Pb4S2SeTe (P-1), As_Te defect, substituted fraction x = 1/4 by r2SCAN -> length of lattice vector a 4.325 Å, b 7.484 Å, c 15.08 Å, doped-site bond distance d_avg, averaged over the 6 nearest neighbours 2.996 Å, lattice volume change on a per-atom basis -1.778 %
VTaCSe2 (P3m1) by r2SCAN+D3(BJ) -> length of lattice vector a 3.224 Å, c 8.870 Å, density 8.355 g/cm3, mean nearest-neighbour distance 2.310 Å, avg. interlayer spacing 8.870 Å
In4AlP4As (Imm2), Sn substituting for In (site 3 of 4), 1 in 12 by r2SCAN -> length of lattice vector a 4.150 Å, b 4.156 Å, c 29.44 Å, doped-site bond distance d_avg, averaged over the 4 nearest neighbours 2.605 Å, lattice volume change on a per-atom basis 1.053 %
ScZr2Al (P4/mmm), Hf substituting for Zr, 25% Hf by r2SCAN -> length of lattice vector a 4.365 Å, c 4.374 Å, doped-site bond distance d_avg, averaged over the 12 nearest neighbours 3.089 Å, lattice volume change on a per-atom basis -0.686 %
LuCu6O8 (I4/mmm), N_O defect, substituted fraction x = 1/16 by r2SCAN -> length of lattice vector a 6.483 Å, c 9.169 Å, doped-site bond distance d_avg, averaged over the 3 nearest neighbours 1.871 Å, lattice volume change on a per-atom basis -0.155 %
zincblende beryllium sulphide, Sn_S defect, substituted fraction x = 1/16 by r2SCAN -> length of lattice vector a 4.925 Å, doped-site bond distance d_avg, averaged over the 4 nearest neighbours 2.410 Å, lattice volume change on a per-atom basis 3.244 %
TaIr (Pmma), In_Ta defect (site 1 of 2), substituted fraction x = 1/12 by r2SCAN -> length of lattice vector a 13.81 Å, b 2.872 Å, c 4.829 Å, doped-site bond distance d_avg, averaged over the 12 nearest neighbours 2.846 Å, lattice volume change on a per-atom basis 0.617 %
Co (Fm-3m) by PBEsol -> length of lattice vector a 3.467 Å; vs observed: a = 3.54 Å (fcc, 298 K)
In2AlGa13Sb16 (Amm2) by HSE06 -> length of lattice vector a 8.766 Å, b 17.51 Å, c 12.36 Å
Ba3Sr3As4P2 (P-62m), Y substituting for Ba, 1 in 9 by r2SCAN -> length of lattice vector a 8.323 Å, c 6.383 Å, doped-site bond distance d_avg, averaged over the 6 nearest neighbours 3.011 Å, lattice volume change on a per-atom basis -2.447 %
RhPtGe (F-43m), Co_Rh defect, substituted fraction x = 1/8 by r2SCAN -> length of lattice vector a 5.737 Å, doped-site bond distance d_avg, averaged over the 4 nearest neighbours 2.457 Å, lattice volume change on a per-atom basis -0.837 %
In7GaAs6Sb2 (Pm), Hg_In defect (site 4 of 7), 14.3% Hg doping by r2SCAN -> length of lattice vector a 10.71 Å, b 4.284 Å, c 10.75 Å, doped-site bond distance d_avg, averaged over the 4 nearest neighbours 2.660 Å, lattice volume change on a per-atom basis -0.452 %
MnCo2Ge (Fm-3m), Ni substituting for Mn, 1 in 8 by r2SCAN -> length of lattice vector a 5.682 Å, doped-site bond distance d_avg, averaged over the 8 nearest neighbours 2.425 Å, lattice volume change on a per-atom basis -0.168 %
Ti5As2S (Pbam), P substituting for S, 1 in 4 by r2SCAN -> length of lattice vector a 6.795 Å, b 10.23 Å, c 3.604 Å, doped-site bond distance d_avg, averaged over the 6 nearest neighbours 2.407 Å, lattice volume change on a per-atom basis 0.070 %
HfTi3C2N2 (Pmmm), O substituting for N (next to 2 Hf and 4 Ti), 25% O by r2SCAN -> length of lattice vector a 3.113 Å, b 4.324 Å, c 6.243 Å, doped-site bond distance d_avg, averaged over the 6 nearest neighbours 2.289 Å, lattice volume change on a per-atom basis 0.522 %
In4Ga2AlP7 (R3m), Mg_In defect (site 3 of 4), substituted fraction x = 1/12 by r2SCAN -> length of lattice vector a 4.020 Å, c 69.87 Å, doped-site bond distance d_avg, averaged over the 4 nearest neighbours 2.489 Å, lattice volume change on a per-atom basis -0.383 %
LaYAuSi3 (Fmmm), Zn_Au defect, substituted fraction x = 1/4 by r2SCAN -> length of lattice vector a 8.202 Å, b 8.641 Å, c 14.24 Å, doped-site bond distance d_avg, averaged over the 3 nearest neighbours 2.354 Å, lattice volume change on a per-atom basis -0.759 %
hexagonal molybdenum disilicide, O_Si defect, substituted fraction x = 1/18 by r2SCAN -> length of lattice vector a 4.634 Å, c 6.508 Å, doped-site bond distance d_avg, averaged over the 10 nearest neighbours 2.596 Å, lattice volume change on a per-atom basis 0.364 %
Cd4HgO5 (C2/m), S_O defect (next to 6 Cd), substituted fraction x = 1/15 by r2SCAN -> length of lattice vector a 11.25 Å, b 3.391 Å, c 8.301 Å, doped-site bond distance d_avg, averaged over the 6 nearest neighbours 2.552 Å, lattice volume change on a per-atom basis 3.339 %
HfZrCGe (P-6m2), W substituting for Zr, 1 in 8 by r2SCAN -> length of lattice vector a 3.301 Å, c 13.49 Å, doped-site bond distance d_avg, averaged over the 3 nearest neighbours 2.177 Å, lattice volume change on a per-atom basis -1.706 %
Ni2AlO4 (I4_1/amd), Zn_Al defect, substituted fraction x = 1/4 by r2SCAN -> length of lattice vector a 5.747 Å, c 8.082 Å, doped-site bond distance d_avg, averaged over the 4 nearest neighbours 1.965 Å, lattice volume change on a per-atom basis 0.764 %
Sc2TeSe (R3m) by r2SCAN -> length of lattice vector a 3.899 Å, c 20.67 Å
strontium orthostannate (Cmce) by r2SCAN -> length of lattice vector a 5.717 Å, b 12.54 Å, c 5.807 Å
TaNbWMo (F-43m) by r2SCAN -> length of lattice vector a 6.450 Å